DFT results

Formula	Space group	Case	Method	Remark	Result
Ba3SrTa2O9	P-3m1	Cs substituting for Ba (12-fold site), 16.7% Cs	HSE06	-	net spin magnetisation per cell 1 Bohr magnetons; maximum local spin moment 0.266 Bohr magnetons
In2 Mn1 S6 Zr2	C2/m	Pb on the In site (Pb<sub>In</sub>), substitution level 1/6	GGA-PBEsol	not the ground state	net spin magnetisation per cell 14 Bohr magnetons; maximum local spin moment 4.058 Bohr magnetons
C1 Cl1 La2 N3	Cmmm	Se on the Cl site (Se<sub>Cl</sub>), substitution level 1/4	GGA-PBEsol	doubtful	net spin magnetisation per cell 0.267 Bohr magnetons; maximum local spin moment 0.050 Bohr magnetons
Cu2InAlS2Se2	C2	neutral Al vacancy, 32-atom cell	r²SCAN	doubtful: the moment doesn't fit the electron count, so bands are partly filled on this k-mesh	net spin magnetisation per cell 0.827 Bohr magnetons; maximum local spin moment 0.074 Bohr magnetons
Br4 Ra1 Sr1	R-3m	neutral native Sr interstitial (Sr<sub>i</sub>), supercell of 24 atoms	r²SCAN	doubtful: the moment doesn't fit the electron count, so bands are partly filled on this k-mesh	net spin magnetisation per cell 1.749 Bohr magnetons; maximum local spin moment 0.258 Bohr magnetons
Cr1 Mg1 O4	C2/m	neutral Mg vacancy (V<sub>Mg</sub>) (site 2 of 2), supercell of 24 atoms	LDA+U	-	net spin magnetisation per cell 2 Bohr magnetons; maximum local spin moment 0.422 Bohr magnetons
CeIrIn5	P4/mmm	Mn substituting for Ir, 1 in 4	vdW-DF-cx	doubtful	net spin magnetisation per cell 5.53 Bohr magnetons
Co1 Ir1 Mg1 Zr1	F-43m	Pt on the Co site (Pt<sub>Co</sub>), substitution level 1/8	GGA-PBEsol	doubtful	net spin magnetisation per cell 0.320 Bohr magnetons